Task: estimate the PBE+D3(BJ) result for hexagonal MoReS<sub>4</sub> in P-6m2 (P = 0.5 GPa).
Answer: mean density of states in a window of roughly ±0.2 eV centred on E<sub>F</sub> 0.550 states/eV per atom

Task: estimate the PW91 result for hcp Fe in P6<sub>3</sub>/mmc (remark: doubtful).
Answer: mean density of states in a window of roughly ±0.2 eV centred on E<sub>F</sub> 1.288 states/eV per atom and avg. Fermi velocity v<sub>F</sub> 3.547 10⁵ m/s

Q: What does LDA give for trigonal MnN<sub>2</sub>Sn in P3m1 (+1.5% biaxial strain in (0001), no Poisson relaxation)?
A: The mean density of states in a window of roughly ±0.2 eV centred on E<sub>F</sub> is 0.487 states/eV per atom, the spin polarisation near the Fermi level is -17.82 % and the highest spin moment of any atom is 2.269 Bohr magnetons.

Q: What does rev-vdW-DF2 give for Zr2TiNbN4 in Pmmm?
A: The mean density of states in a window of roughly ±0.2 eV centred on E<sub>F</sub> is 0.397 states/eV per atom.